Relaxed structures from a DFT study of Ga at the Σ11 (332)[1-10] symmetric tilt grain boundary in bcc Mo

They can include metastable forms and reference structures, such as a clean host or a free molecule. Learned potentials proposed many of the starting structures, and made any amorphous part.

A periodic cell (GaMo151), relaxed in r2SCAN with the first 24 atoms held:
152
Lattice="8.9117 5.225 0 -8.9117 5.225 0 0 0 25.9668" pbc="T T T"
Mo 0 1.098 0.653
Mo -4.456 6.323 0.653
Mo 0 6.323 0.653
Mo 4.456 6.323 0.653
Mo -6.684 4.911 0.96
Mo -2.228 4.911 0.96
Mo 2.228 4.911 0.96
Mo 6.684 4.911 0.96
Mo -4.456 3.46 1.868
Mo 0 3.46 1.868
Mo 4.456 3.46 1.868
Mo 0 8.685 1.868
Mo 0 0.848 24.099
Mo -4.456 6.073 24.099
Mo 0 6.073 24.099
Mo 4.456 6.073 24.099
Mo -2.228 2.299 25.007
Mo 2.228 2.299 25.007
Mo -2.228 7.524 25.007
Mo 2.228 7.524 25.007
Mo -4.456 3.711 25.314
Mo 0 3.711 25.314
Mo 4.456 3.711 25.314
Mo 0 8.936 25.314
Mo -2.229 2.028 2.455
Mo 2.227 2.028 2.451
Mo -2.228 7.252 2.451
Mo 2.227 7.253 2.455
Mo 4.456 5.81 3.148
Mo 0.001 0.586 3.151
Mo -4.456 5.809 3.15
Mo -0.001 5.809 3.152
Mo -6.684 4.4 3.785
Mo -2.227 4.401 3.787
Mo 2.227 4.4 3.786
Mo 6.685 4.4 3.787
Mo -4.456 2.967 4.496
Mo 0.001 2.966 4.493
Mo 4.456 2.967 4.487
Mo -0.001 8.193 4.493
Mo -2.226 1.544 5.143
Mo 2.233 1.545 5.149
Mo -2.228 6.77 5.147
Mo 2.231 6.769 5.144
Mo 0.003 0.114 5.825
Mo -4.456 5.337 5.822
Mo 0.001 5.34 5.826
Mo 4.456 5.334 5.823
Mo -2.224 3.913 6.493
Mo 2.228 3.91 6.494
Mo -2.224 9.136 6.495
Mo 2.228 9.138 6.492
Mo 0.005 2.485 7.167
Mo -4.451 7.712 7.165
Mo 0.001 7.71 7.165
Mo 4.46 7.707 7.167
Mo -2.227 6.28 7.85
Mo 2.232 6.282 7.846
Mo 6.686 6.281 7.843
Mo -6.681 6.279 7.851
Mo 4.46 4.845 8.494
Mo -4.453 4.858 8.479
Mo -0.007 4.859 8.502
Mo 0.017 10.083 8.503
Mo -2.22 3.424 9.194
Mo 2.23 3.428 9.203
Mo 2.228 8.648 9.193
Mo -2.219 8.653 9.203
Mo 0.001 2.009 9.835
Mo -4.452 7.232 9.808
Mo 0.005 7.234 9.835
Mo 4.462 7.221 9.829
Mo 2.232 5.793 10.527
Mo 6.69 5.792 10.525
Mo -6.638 5.824 10.585
Mo -2.261 5.822 10.585
Mo -4.454 4.324 11.084
Mo -0.001 4.371 11.107
Mo 4.463 4.356 11.126
Mo 0.012 9.595 11.107
Mo -2.225 2.929 12.027
Mo 2.233 8.154 12.02
Mo 2.17 2.922 12.06
Mo -2.162 8.147 12.065
Mo -0.016 1.517 12.333
Ga -4.451 6.677 12.338
Mo 0.022 6.742 12.333
Mo 4.459 6.738 12.33
Mo -0.016 4.146 13.63
Mo 4.454 4.094 13.617
Mo -4.455 4.154 13.617
Mo 0.017 9.373 13.63
Mo -6.672 5.571 13.933
Mo -2.234 5.573 13.938
Mo 2.239 5.536 13.955
Mo 6.676 5.536 13.954
Mo -0.001 1.777 14.848
Mo 0.001 7.003 14.846
Mo 4.458 6.991 14.838
Mo -4.454 6.987 14.864
Mo -2.233 3.199 15.432
Mo 2.224 3.195 15.426
Mo -2.223 8.422 15.424
Mo 2.235 8.426 15.431
Mo -4.455 4.649 16.133
Mo -0.004 4.648 16.128
Mo 4.457 4.638 16.122
Mo 0.006 9.874 16.127
Mo -6.683 6.052 16.767
Mo -2.227 6.052 16.767
Mo 2.231 6.051 16.76
Mo 6.681 6.051 16.763
Mo 0.002 2.261 17.472
Mo -4.454 7.495 17.477
Mo 0 7.486 17.472
Mo 4.457 7.483 17.467
Mo -2.228 3.683 18.12
Mo 2.227 3.683 18.123
Mo -2.226 8.908 18.122
Mo 2.228 8.908 18.12
Mo -4.455 5.109 18.801
Mo 0.002 5.11 18.8
Mo 4.456 5.109 18.798
Mo 0.002 10.336 18.802
Mo -2.227 1.311 19.471
Mo 2.229 1.312 19.471
Mo -2.229 6.536 19.472
Mo 2.228 6.535 19.471
Mo -4.455 2.737 20.144
Mo -0.001 2.737 20.146
Mo 4.455 2.735 20.148
Mo 0.001 7.962 20.145
Mo -6.683 4.164 20.823
Mo -2.227 4.165 20.822
Mo 2.228 4.165 20.824
Mo 6.685 4.164 20.823
Mo -0.001 0.363 21.472
Mo -4.457 5.586 21.472
Mo -0.001 5.588 21.471
Mo 4.455 5.587 21.472
Mo -2.227 1.792 22.18
Mo 2.228 1.792 22.181
Mo -2.226 7.018 22.181
Mo 2.228 7.017 22.18
Mo -4.456 3.2 22.817
Mo -0.001 3.201 22.817
Mo 4.456 3.2 22.817
Mo 0 8.425 22.817
Mo -6.685 4.645 23.511
Mo -2.227 4.646 23.511
Mo 2.227 4.646 23.512
Mo 6.683 4.646 23.512

A periodic cell (GaMo151), relaxed in r2SCAN with the first 24 atoms held:
152
Lattice="8.9117 5.225 0 -8.9117 5.225 0 0 0 25.9668" pbc="T T T"
Mo 0 1.098 0.653
Mo -4.456 6.323 0.653
Mo 0 6.323 0.653
Mo 4.456 6.323 0.653
Mo -6.684 4.911 0.96
Mo -2.228 4.911 0.96
Mo 2.228 4.911 0.96
Mo 6.684 4.911 0.96
Mo -4.456 3.46 1.868
Mo 0 3.46 1.868
Mo 4.456 3.46 1.868
Mo 0 8.685 1.868
Mo 0 0.848 24.099
Mo -4.456 6.073 24.099
Mo 0 6.073 24.099
Mo 4.456 6.073 24.099
Mo -2.228 2.299 25.007
Mo 2.228 2.299 25.007
Mo -2.228 7.524 25.007
Mo 2.228 7.524 25.007
Mo -4.456 3.711 25.314
Mo 0 3.711 25.314
Mo 4.456 3.711 25.314
Mo 0 8.936 25.314
Mo 2.226 2.008 2.447
Mo -2.228 7.233 2.449
Mo -2.228 2.01 2.452
Mo 2.226 7.233 2.45
Mo 4.455 5.79 3.15
Mo 0 0.562 3.153
Mo -4.456 5.788 3.155
Mo -0.001 5.788 3.153
Mo -6.684 4.368 3.788
Mo -2.227 4.369 3.788
Mo 2.23 4.37 3.792
Mo 6.682 4.369 3.791
Mo -4.459 2.927 4.494
Mo -0.001 2.931 4.495
Mo 4.453 2.929 4.492
Mo -0.002 8.156 4.496
Mo 2.225 1.498 5.147
Mo -2.224 6.724 5.148
Mo 2.225 6.721 5.15
Mo -2.224 1.496 5.15
Mo -0.004 0.061 5.823
Mo -4.456 5.282 5.823
Mo 0.003 5.286 5.824
Mo 4.456 5.286 5.821
Mo -2.227 3.856 6.493
Mo 2.227 3.852 6.5
Mo -2.229 9.078 6.501
Mo 2.226 9.082 6.495
Mo -4.457 7.641 7.144
Mo 0.012 2.422 7.174
Mo -0.011 7.649 7.174
Mo 4.456 7.633 7.159
Mo -6.697 6.204 7.847
Mo -2.219 6.205 7.848
Mo 2.222 6.21 7.858
Mo 6.687 6.21 7.859
Mo -4.456 4.763 8.479
Mo -0.002 4.782 8.495
Mo 4.455 4.781 8.454
Mo 0 10.008 8.495
Mo -2.225 3.342 9.192
Mo 2.27 3.363 9.242
Mo -2.27 8.585 9.242
Mo 2.223 8.567 9.192
Mo 0.004 1.919 9.809
Mo -4.459 7.072 9.758
Mo -0.006 7.144 9.811
Mo 4.455 7.136 9.808
Mo -6.684 5.661 10.606
Mo -2.227 5.661 10.609
Mo 2.201 5.684 10.626
Mo 6.712 5.685 10.629
Mo -4.457 4.22 11.012
Mo -0.008 4.239 11.027
Ga 4.458 4.153 10.994
Mo 0.007 9.463 11.026
Mo 0.023 1.473 12.304
Mo 4.459 6.634 12.269
Mo -4.45 6.713 12.271
Mo -0.012 6.696 12.305
Mo -2.229 2.83 12.541
Mo 2.234 2.877 12.521
Mo -2.215 8.101 12.524
Mo 2.249 8.053 12.54
Mo -4.442 4.26 13.535
Mo 4.466 4.257 13.539
Mo 0.006 4.259 13.56
Mo 0.018 9.485 13.558
Mo -6.666 5.693 14.073
Mo -2.224 5.693 14.074
Mo 2.227 5.686 14.068
Mo 6.705 5.687 14.064
Mo 0.015 1.905 14.799
Mo -4.447 7.138 14.784
Mo 0.003 7.13 14.8
Mo 4.465 7.123 14.776
Mo -2.224 3.299 15.427
Mo 2.241 3.303 15.433
Mo -2.222 8.528 15.432
Mo 2.244 8.525 15.426
Mo -4.447 4.732 16.124
Mo 0.007 4.732 16.135
Mo 4.465 4.745 16.128
Mo 0.009 9.958 16.134
Mo -6.674 6.142 16.774
Mo -2.224 6.142 16.773
Mo 2.236 6.143 16.776
Mo 6.69 6.143 16.774
Mo 0.007 2.341 17.466
Mo -4.448 7.567 17.462
Mo 0.009 7.566 17.465
Mo 4.463 7.568 17.461
Mo -2.223 3.756 18.126
Mo 2.236 3.758 18.126
Mo -2.224 8.982 18.126
Mo 2.236 8.981 18.126
Mo -4.449 5.178 18.803
Mo 0.005 5.177 18.805
Mo 4.461 5.176 18.803
Mo 0.006 10.402 18.805
Mo -2.224 1.372 19.478
Mo 2.232 1.372 19.476
Mo -2.225 6.598 19.476
Mo 2.232 6.598 19.479
Mo -4.453 2.787 20.143
Mo 0.003 2.788 20.143
Mo 4.459 2.787 20.144
Mo 0.003 8.012 20.143
Mo -6.681 4.21 20.825
Mo -2.226 4.21 20.825
Mo 2.23 4.21 20.826
Mo 6.687 4.21 20.826
Mo 0.001 0.396 21.475
Mo -4.454 5.622 21.475
Mo 0 5.622 21.475
Mo 4.457 5.622 21.475
Mo -2.227 1.823 22.18
Mo 2.229 1.822 22.179
Mo -2.226 7.048 22.179
Mo 2.23 7.048 22.18
Mo -4.455 3.221 22.818
Mo 0 3.221 22.818
Mo 4.456 3.222 22.817
Mo 0.002 8.446 22.818
Mo -6.683 4.663 23.512
Mo -2.228 4.663 23.512
Mo 2.228 4.662 23.511
Mo 6.684 4.662 23.511

A periodic cell (GaMo151), relaxed in r2SCAN with the first 24 atoms held:
152
Lattice="8.9117 5.225 0 -8.9117 5.225 0 0 0 25.9668" pbc="T T T"
Mo 0 1.098 0.653
Mo -4.456 6.323 0.653
Mo 0 6.323 0.653
Mo 4.456 6.323 0.653
Mo -6.684 4.911 0.96
Mo -2.228 4.911 0.96
Mo 2.228 4.911 0.96
Mo 6.684 4.911 0.96
Mo -4.456 3.46 1.868
Mo 0 3.46 1.868
Mo 4.456 3.46 1.868
Mo 0 8.685 1.868
Mo 0 0.848 24.099
Mo -4.456 6.073 24.099
Mo 0 6.073 24.099
Mo 4.456 6.073 24.099
Mo -2.228 2.299 25.007
Mo 2.228 2.299 25.007
Mo -2.228 7.524 25.007
Mo 2.228 7.524 25.007
Mo -4.456 3.711 25.314
Mo 0 3.711 25.314
Mo 4.456 3.711 25.314
Mo 0 8.936 25.314
Mo -2.228 7.249 2.445
Mo -2.229 2.023 2.457
Mo 2.227 2.021 2.454
Mo 2.227 7.248 2.453
Mo 0 0.579 3.151
Mo -4.453 5.806 3.154
Mo -0.002 5.806 3.155
Mo 4.456 5.803 3.151
Mo -6.683 4.391 3.787
Mo -2.228 4.393 3.788
Mo 2.23 4.392 3.787
Mo 6.685 4.389 3.786
Mo -4.457 2.96 4.495
Mo 0.001 2.959 4.496
Mo 4.456 2.957 4.494
Mo 0 8.183 4.493
Mo -2.225 1.533 5.147
Mo 2.227 1.532 5.143
Mo -2.225 6.758 5.147
Mo 2.233 6.757 5.143
Mo -0.001 0.104 5.822
Mo -4.455 5.325 5.82
Mo 0.002 5.326 5.821
Mo 4.462 5.329 5.822
Mo -2.226 3.898 6.491
Mo 2.221 3.899 6.502
Mo -2.225 9.121 6.491
Mo 2.239 9.123 6.501
Mo 0 2.469 7.167
Mo -4.457 7.698 7.152
Mo 0.009 7.699 7.152
Mo 4.463 7.694 7.166
Mo -6.684 6.257 7.841
Mo -2.227 6.269 7.835
Mo 2.234 6.257 7.842
Mo 6.687 6.259 7.856
Mo -4.426 4.844 8.496
Mo -0.023 4.846 8.496
Mo 4.465 4.841 8.488
Mo 0.001 10.066 8.487
Mo -2.224 3.395 9.227
Mo 2.233 3.393 9.191
Mo -2.223 8.617 9.206
Mo 2.234 8.619 9.192
Mo 0.008 1.987 9.834
Mo -4.459 7.222 9.8
Mo 0.008 7.222 9.801
Mo 4.457 7.211 9.835
Mo -6.677 5.759 10.531
Mo 2.232 5.759 10.531
Mo 6.689 5.748 10.569
Ga -2.224 5.835 10.684
Mo -4.476 4.31 11.088
Mo 0.034 4.309 11.087
Mo 4.449 4.33 11.069
Mo 0.018 9.555 11.068
Mo -2.223 2.914 12.038
Mo 2.247 2.869 12.078
Mo 2.215 8.092 12.086
Mo 0.005 1.48 12.332
Mo -4.425 6.679 12.281
Mo -0.026 6.677 12.282
Mo 4.458 6.706 12.332
Mo -2.225 8.1 12.556
Mo -4.458 4.149 13.624
Mo -0.003 4.151 13.625
Mo 4.469 4.17 13.597
Mo -0.016 9.395 13.595
Mo -6.681 5.583 13.985
Mo -2.228 5.58 14.022
Mo 2.224 5.58 13.981
Mo 6.683 5.632 14.008
Mo 0.003 1.807 14.84
Mo -4.466 7.034 14.805
Mo 0.006 7.035 14.804
Mo 4.447 7.032 14.841
Mo -2.231 3.224 15.442
Mo 2.234 3.228 15.423
Mo -2.229 8.449 15.442
Mo 2.217 8.453 15.425
Mo -4.459 4.668 16.13
Mo 0.002 4.668 16.129
Mo 4.454 4.665 16.129
Mo -0.001 9.889 16.129
Mo -6.685 6.075 16.768
Mo -2.23 6.072 16.755
Mo 2.223 6.074 16.767
Mo 6.681 6.075 16.774
Mo 0.003 2.279 17.471
Mo -4.456 7.506 17.466
Mo -0.001 7.506 17.465
Mo 4.451 7.503 17.472
Mo -2.23 3.7 18.127
Mo 2.228 3.702 18.124
Mo -2.23 8.924 18.127
Mo 2.225 8.927 18.124
Mo -4.454 5.127 18.8
Mo -0.004 5.127 18.801
Mo 4.453 5.125 18.803
Mo 0 10.35 18.803
Mo -2.229 1.328 19.474
Mo 2.227 1.326 19.472
Mo -2.229 6.551 19.474
Mo 2.225 6.55 19.473
Mo -4.459 2.748 20.146
Mo -0.002 2.748 20.145
Mo 4.452 2.747 20.144
Mo -0.001 7.973 20.144
Mo -6.685 4.174 20.823
Mo -2.229 4.176 20.827
Mo 2.227 4.175 20.823
Mo 6.683 4.174 20.823
Mo -0.002 0.369 21.473
Mo -4.459 5.594 21.471
Mo -0.002 5.594 21.472
Mo 4.453 5.594 21.473
Mo -2.228 1.799 22.181
Mo 2.228 1.798 22.18
Mo -2.228 7.026 22.18
Mo 2.227 7.024 22.181
Mo -4.458 3.205 22.818
Mo -0.001 3.205 22.817
Mo 4.454 3.205 22.817
Mo -0.001 8.429 22.817
Mo -6.686 4.65 23.512
Mo -2.229 4.65 23.511
Mo 2.227 4.649 23.512
Mo 6.682 4.65 23.514

A periodic cell (GaMo151), relaxed in r2SCAN with the first 24 atoms held:
152
Lattice="8.9117 5.225 0 -8.9117 5.225 0 0 0 25.9668" pbc="T T T"
Mo 0 1.098 0.653
Mo -4.456 6.323 0.653
Mo 0 6.323 0.653
Mo 4.456 6.323 0.653
Mo -6.684 4.911 0.96
Mo -2.228 4.911 0.96
Mo 2.228 4.911 0.96
Mo 6.684 4.911 0.96
Mo -4.456 3.46 1.868
Mo 0 3.46 1.868
Mo 4.456 3.46 1.868
Mo 0 8.685 1.868
Mo 0 0.848 24.099
Mo -4.456 6.073 24.099
Mo 0 6.073 24.099
Mo 4.456 6.073 24.099
Mo -2.228 2.299 25.007
Mo 2.228 2.299 25.007
Mo -2.228 7.524 25.007
Mo 2.228 7.524 25.007
Mo -4.456 3.711 25.314
Mo 0 3.711 25.314
Mo 4.456 3.711 25.314
Mo 0 8.936 25.314
Mo -2.229 2.037 2.454
Mo 2.227 2.038 2.455
Mo -2.229 7.26 2.454
Mo 2.227 7.262 2.457
Mo 0.001 0.595 3.148
Mo -4.457 5.819 3.149
Mo 0 5.82 3.15
Mo 4.455 5.819 3.147
Mo -6.684 4.414 3.784
Mo -2.228 4.413 3.787
Mo 2.227 4.413 3.785
Mo 6.684 4.414 3.783
Mo -4.454 2.984 4.494
Mo -0.002 2.984 4.493
Mo 4.459 2.986 4.494
Mo -0.004 8.211 4.494
Mo -2.226 1.563 5.139
Mo 2.23 1.566 5.142
Mo -2.227 6.789 5.142
Mo 2.231 6.791 5.142
Mo 0.005 0.139 5.82
Mo -4.458 5.363 5.82
Mo 0.003 5.362 5.822
Mo 4.454 5.363 5.82
Mo -6.678 3.937 6.489
Mo -2.225 3.943 6.496
Mo 2.225 3.939 6.49
Mo 6.686 3.941 6.494
Mo 0 2.518 7.164
Mo -4.455 7.74 7.16
Mo 0.006 7.739 7.159
Mo 4.463 7.743 7.165
Mo -2.227 6.313 7.833
Mo 6.686 6.318 7.838
Mo -6.676 6.316 7.85
Mo 2.225 6.316 7.851
Mo -4.451 4.896 8.498
Mo 0.003 4.895 8.499
Mo 4.449 4.898 8.479
Mo 0.016 10.123 8.48
Mo -2.223 3.467 9.201
Mo 2.224 3.458 9.197
Mo -2.224 8.705 9.163
Mo 2.241 8.684 9.197
Mo -0.001 2.062 9.835
Mo -4.438 7.285 9.823
Mo -0.011 7.284 9.822
Mo 4.465 7.286 9.834
Mo -6.667 5.841 10.544
Mo 2.223 5.84 10.543
Mo 6.689 5.822 10.518
Mo -2.223 5.864 10.551
Mo -4.446 4.433 11.135
Mo 0.001 4.433 11.135
Mo 4.442 4.425 11.097
Mo 0.024 9.651 11.097
Mo 2.236 2.925 11.982
Mo -2.225 2.971 11.995
Mo 2.225 8.151 11.978
Ga -2.225 8.381 12.065
Mo -0.012 1.546 12.336
Mo 4.477 6.771 12.335
Mo -4.415 6.793 12.358
Mo -0.032 6.794 12.358
Mo -4.483 4.096 13.635
Mo 0.024 4.097 13.634
Mo 4.474 4.084 13.624
Mo -0.017 9.308 13.626
Mo -6.69 5.517 13.91
Mo -2.228 5.461 13.897
Mo 2.236 5.516 13.909
Mo 6.685 5.538 13.963
Mo 0.008 1.72 14.864
Mo -4.465 6.928 14.887
Mo 0.005 6.928 14.888
Mo 4.446 6.944 14.863
Mo -2.228 3.165 15.409
Mo 2.238 3.163 15.432
Mo -2.227 8.377 15.424
Mo 2.218 8.386 15.433
Mo -4.459 4.597 16.136
Mo 0.003 4.597 16.136
Mo 4.452 4.599 16.133
Mo 0.003 9.824 16.133
Mo -6.689 6.016 16.772
Mo -2.23 6.01 16.768
Mo 2.23 6.016 16.773
Mo 6.682 6.014 16.764
Mo -0.003 2.223 17.473
Mo -4.455 7.447 17.479
Mo 0 7.446 17.479
Mo 4.46 7.448 17.473
Mo -2.229 3.649 18.121
Mo 2.227 3.649 18.125
Mo -2.229 8.87 18.109
Mo 2.226 8.874 18.125
Mo -4.456 5.079 18.802
Mo -0.001 5.08 18.803
Mo 4.457 5.081 18.801
Mo -0.001 10.306 18.8
Mo -6.685 6.509 19.476
Mo -2.228 6.507 19.478
Mo 2.228 6.509 19.476
Mo 6.683 6.507 19.475
Mo -4.455 2.712 20.147
Mo -0.001 2.712 20.148
Mo 4.457 2.714 20.148
Mo -0.003 7.94 20.148
Mo -6.684 4.144 20.824
Mo -2.228 4.145 20.824
Mo 2.228 4.144 20.824
Mo 6.684 4.144 20.824
Mo -0.001 0.345 21.475
Mo -4.458 5.57 21.475
Mo 0 5.57 21.475
Mo 4.454 5.57 21.475
Mo -2.227 1.778 22.18
Mo 2.228 1.778 22.182
Mo -2.228 7.003 22.182
Mo 2.229 7.004 22.182
Mo -4.456 3.191 22.817
Mo -0.001 3.191 22.817
Mo 4.454 3.191 22.817
Mo -0.001 8.415 22.817
Mo -6.684 4.637 23.516
Mo -2.228 4.638 23.514
Mo 2.228 4.637 23.516
Mo 6.683 4.638 23.514

A periodic cell (GaMo151), relaxed in r2SCAN with the first 24 atoms held:
152
Lattice="8.9117 5.225 0 -8.9117 5.225 0 0 0 25.9668" pbc="T T T"
Mo 0 1.098 0.653
Mo -4.456 6.323 0.653
Mo 0 6.323 0.653
Mo 4.456 6.323 0.653
Mo -6.684 4.911 0.96
Mo -2.228 4.911 0.96
Mo 2.228 4.911 0.96
Mo 6.684 4.911 0.96
Mo -4.456 3.46 1.868
Mo 0 3.46 1.868
Mo 4.456 3.46 1.868
Mo 0 8.685 1.868
Mo 0 0.848 24.099
Mo -4.456 6.073 24.099
Mo 0 6.073 24.099
Mo 4.456 6.073 24.099
Mo -2.228 2.299 25.007
Mo 2.228 2.299 25.007
Mo -2.228 7.524 25.007
Mo 2.228 7.524 25.007
Mo -4.456 3.711 25.314
Mo 0 3.711 25.314
Mo 4.456 3.711 25.314
Mo 0 8.936 25.314
Mo -2.228 2.024 2.458
Mo 2.227 2.027 2.455
Mo -2.229 7.254 2.456
Mo 2.229 7.252 2.456
Mo -4.459 5.808 3.149
Mo 0.003 0.582 3.152
Mo 0.003 5.809 3.15
Mo 4.453 5.807 3.152
Mo -6.683 4.395 3.786
Mo -2.227 4.399 3.79
Mo 2.228 4.396 3.786
Mo 6.685 4.396 3.788
Mo -4.453 2.967 4.496
Mo -0.003 2.967 4.494
Mo 4.455 2.963 4.49
Mo 0.001 8.189 4.49
Mo -2.227 1.539 5.14
Mo -2.227 6.762 5.138
Mo 2.239 1.542 5.155
Mo 2.221 6.768 5.156
Mo 0.006 0.114 5.813
Mo -4.459 5.332 5.82
Mo 0.007 5.333 5.821
Mo 4.453 5.337 5.812
Mo -2.225 3.898 6.498
Mo 2.226 3.904 6.488
Mo -2.226 9.134 6.477
Mo 2.232 9.128 6.49
Mo 0.002 2.484 7.166
Mo -4.425 7.716 7.187
Mo -0.027 7.717 7.185
Mo 4.461 7.708 7.166
Mo -6.687 6.269 7.841
Mo -2.227 6.253 7.833
Mo 2.236 6.268 7.841
Mo 6.687 6.252 7.848
Mo -4.462 4.843 8.487
Mo 0.014 4.844 8.488
Mo 4.442 4.861 8.478
Mo 0.021 10.087 8.48
Mo -2.223 3.422 9.201
Mo 2.229 3.412 9.207
Mo 2.234 8.637 9.206
Ga -2.224 8.643 9.26
Mo 0.009 2.012 9.831
Mo -4.489 7.205 9.829
Mo 0.04 7.203 9.829
Mo 4.456 7.236 9.83
Mo -2.223 5.814 10.503
Mo 6.688 5.836 10.548
Mo -6.683 5.777 10.555
Mo 2.235 5.777 10.554
Mo -4.451 4.338 11.108
Mo 0.004 4.338 11.108
Mo 4.532 4.334 11.059
Mo -0.067 9.559 11.059
Mo -2.225 2.921 12.02
Mo 2.232 2.89 12.065
Mo 2.229 8.112 12.065
Mo -2.225 8.154 12.107
Mo 0.004 1.487 12.33
Mo -4.448 6.715 12.321
Mo -0.002 6.715 12.325
Mo 4.456 6.712 12.327
Mo -4.459 4.144 13.632
Mo 0.004 4.144 13.632
Mo 4.43 4.145 13.604
Mo 0.028 9.37 13.603
Mo 6.685 5.548 13.947
Mo -6.672 5.57 13.974
Mo -2.227 5.563 13.956
Mo 2.219 5.569 13.972
Mo 0 1.789 14.836
Mo -4.454 7.022 14.829
Mo -0.002 7.022 14.831
Mo 4.457 7.014 14.835
Mo -2.227 3.209 15.434
Mo 2.225 3.212 15.444
Mo -2.226 8.439 15.424
Mo 2.233 8.437 15.444
Mo -4.451 4.656 16.13
Mo -0.001 4.656 16.13
Mo 4.458 4.654 16.121
Mo 0.001 9.879 16.121
Mo -6.683 6.065 16.766
Mo -2.228 6.067 16.761
Mo 2.228 6.065 16.766
Mo 6.683 6.061 16.76
Mo 0.001 2.265 17.471
Mo -4.452 7.494 17.469
Mo 0 7.494 17.47
Mo 4.458 7.491 17.471
Mo -2.227 3.689 18.123
Mo 2.229 3.692 18.123
Mo -2.228 8.916 18.121
Mo 2.228 8.917 18.123
Mo -4.454 5.117 18.8
Mo 0 5.117 18.799
Mo 4.457 5.116 18.799
Mo 0.001 10.342 18.799
Mo -2.228 1.317 19.471
Mo 2.228 1.318 19.472
Mo -2.227 6.542 19.471
Mo 2.228 6.543 19.472
Mo -4.456 2.741 20.145
Mo -0.001 2.741 20.145
Mo 4.456 2.741 20.143
Mo -0.001 7.965 20.144
Mo -6.684 4.168 20.824
Mo -2.227 4.169 20.824
Mo 2.228 4.169 20.824
Mo 6.685 4.169 20.822
Mo -0.001 0.365 21.47
Mo -4.457 5.591 21.471
Mo -0.001 5.591 21.471
Mo 4.454 5.59 21.47
Mo -2.227 1.795 22.18
Mo 2.229 1.795 22.18
Mo -2.228 7.021 22.18
Mo 2.228 7.02 22.181
Mo -4.456 3.202 22.817
Mo -0.001 3.202 22.817
Mo 4.456 3.202 22.817
Mo -0.001 8.428 22.818
Mo -6.685 4.648 23.51
Mo -2.229 4.648 23.511
Mo 2.227 4.648 23.511
Mo 6.683 4.648 23.51
